Simulation summary

Crystal; Symmetry; System; Functional; Result
LaNiC2; Amm2, #38; -; PET-OMat-S (machine-learned potential); E_f -0.32 eV atom⁻¹
PdCuSn2; Pmma; -; PET-MAD-S 1.6 (machine-learned potential); "polycrystalline shear modulus in the Voigt-Reuss-Hill approximation 21.39 GPa; Young's modulus E in the Hill approximation 59.46 GPa; frequency of the highest optical mode at Γ in the computed cell 247.8 cm-1"
WMoSe2S2; P-6m2; 2 + 2 superlattice; rVV10; bulk modulus 55 GPa
In4P2SbAs; P-4m2; 2 + 2 superlattice; PET-OMat-S (machine-learned potential); average volume per atom 29.6 Å3/atom